We ran r2SCAN+rVV10 on the (101) surface of barium indium phosphide (BaInP) (space group Pnma) (outermost layer BaP, subsurface Ba) and found that its work function Φ is 2.78 eV.
When the (111̄) surface of Cu₂CdSnTe₃S (space group Cm) (outermost layer half a plane of Cd, subsurface S, from the bulk band edges) is calculated with HSE06, the EA is 4.87 eV.
When the (110) surface of half-Heusler ScNiSb (outermost layer ScNiSb, subsurface ScNiSb, from the bulk band edges) is calculated with r²SCAN, the EA is 3.61 eV.
When P(Si) in wurtz-stannite Cu₂MgSiS₄ (in the growth environment that most promotes this defect) is calculated with r2SCAN with HSE06 band edges, the defect formation energy with E_F halfway between the VBM and CBM is 2.17 eV.